Compound & Symmetry & System & Method & Remark & Result \\
\hline
BaSrOSe & P4/mmm, #123 & - & DFT (PBE) & - & density 4.798 g/cm³; mean distance to the nearest neighbour 2.958 Å; lattice constant a 4.184 Å; lattice constant c 6.325 Å; mean distance from the Se site to its 6 nearest neighbours 3.027 Å \\
Li$_{4}$NbO$_{4}$ & I4/m, #87 & - & PET-OMat-S (machine-learned potential) & - & volume 11.0 Å³ per atom \\
In$_{2}$Ga$_{2}$SSe$_{3}$ & - & atomically thin sheet & RPBE & doubtful & electron affinity 3.75 eV \\
Ge$_{3}$Si$_{3}$N$_{8}$ & Pm, #6 & -0.5% [100] uniaxial strain & HSE06@PBE & - & computed smallest direct gap 4.701 eV \\
W$_{2}$MoCrC$_{4}$ & Pmm2, #25 & ordered Pmm2 structure with 44% unlike-atom pairs & WC & - & volume 9.9 Å³ per atom \\
Mg$_{3}$Cr$_{2}$Si & Fd$\bar{3}$m, #227 & - & DFT (PBE) & - & largest spin moment on one atom 2.210 μB \\
PbZrO2Se & P4mm & +2% biaxial strain in the (100) plane & AM05 & - & hole mass (harmonic mean over directions) 0.624 m_e \\
In$_{2}$AlPSb$_{2}$ & Cm, #8 & - & PET-OMAD-S (machine-learned potential) & - & volume 29.1 Å³ per atom \\
Ir$_{2}$Au$_{2}$Ga$_{3}$Al$_{3}$ & Pm, #6 & -1.6% [001] uniaxial strain & DFT-LDA & - & lattice constant a 5.197 Å; lattice constant b 4.255 Å; lattice constant c 7.235 Å; density 11.09 g/cm³; mean distance to the nearest neighbour 2.504 Å; shortest distance from Au to its first shell of neighbours 2.476 Å \\
ScIn$_{3}$O$_{6}$ & P$\bar{3}$m1, #164 & - & SevenNet-0+D3(BJ) (machine-learned potential) & - & bulk modulus 155 GPa \\
MoRh$_{3}$ & Pm$\bar{3}$m, #221 & - & DFT (PBEsol) & - & density of states within about 0.2 eV of the Fermi level 0.929 states/eV per atom; mean Fermi velocity 3.923 10⁵ m/s; shear modulus (Hill average) 169.5 GPa; Young's modulus (Hill average) 428.6 GPa; elastic constant C11 477.5 GPa; elastic constant C12 216.1 GPa \\
Co$_{2}$PtSi$_{6}$ & Immm, #71 & - & DFT (PBEsol) & - & longest distance from Si to its first shell of neighbours 2.966 Å \\
In$_{2}$GaAlP$_{4}$ & R3m, #160 & P = 3 GPa & DFT (PBEsol) & - & lowest optical phonon at the zone centre (negative if imaginary) 42.79 cm⁻¹ \\
AlW & P3m1, #156 & - & PET-OMAD-S (machine-learned potential) & - & volume 15.5 Å³ per atom \\
TlInNP & R3m & - & r²SCAN+SOC & doubtful: it includes the strain energy of another functional's geometry & energy of formation 0.30 eV per atom \\
Th2N2BrCl & P21/m & -1.5% biaxial strain in the (001) plane & DFT-LDA & - & computed band gap 2.36 eV \\